Simulation summary

At the HSE06 on r²SCAN geometries level, the 78 O atoms in amorphous Ga-Zn oxide (Ga:Zn = 1:5) (defect-free, quenched sample 3) (remark: such values missed their lab check; a learned potential made the glass) shows a mean absolute ¹⁷O quadrupolar coupling constant C_Q over all sites of 3.05 MHz, a ⟨abs(C_Q)⟩ of ¹⁷O over the 16 sites with 3 metal–O bonds each of 4.76 MHz and a ⟨abs(C_Q)⟩ of ¹⁷O over the 60 sites with 4 metal–O bonds each of 2.60 MHz.

According to r²SCAN with semicore states, an amorphous oxide with a metal composition of In:Ga:Zn = 2:1:1 (without defects) (remark: such values missed their lab check; a learned potential made the glass) has a site-averaged absolute NQCC (C_Q) of O-17, mean across 8 quenched structures of 3.50 MHz, a mean absolute ¹⁷O quadrupolar coupling constant C_Q (minimum of 8 quenched samples) of 3.18 MHz, a site-averaged absolute NQCC (C_Q) of O-17, maximum among 8 quenched structures of 3.79 MHz, a 1σ quench-to-quench scatter of the mean absolute C_Q of ¹⁷O (8 quenched samples) of 0.21 MHz, an average absolute ⁶⁷Zn quadrupole coupling constant C_Q over 8 quenched models of 23.3 MHz and a minimum mean magnitude of the ⁶⁷Zn nuclear quadrupole coupling constant C_Q over 8 quenched samples of 20.6 MHz.